Formula; System; Functional; Remark; ¹¹⁵In quadrupole coupling C_Q (eQV_zz/h) [MHz]; η (EFG)
amorphous InGaZnO4; "In atom (with a share of the trapped electrons; neighbours O at 2.10, 2.24 and 2.30 Å; nearest metal In at 2.99 Å; 3.11 Å from the defect) at interstitial H (charge -1; as a hydroxyl; nearest metals Zn at 2.4 Å, Ga at 2.4 Å, Zn at 2.7 Å, In at 3.1 Å and In at 3.3 Å)"; LAK on r²SCAN geometries; "such values missed their lab check, which had only other elements; a learned potential made the glass; metals trap two of the electrons, and in HSE06 such forms are almost never as stable as charge +1; includes a lasting rearrangement of the glass"; -278; 0.45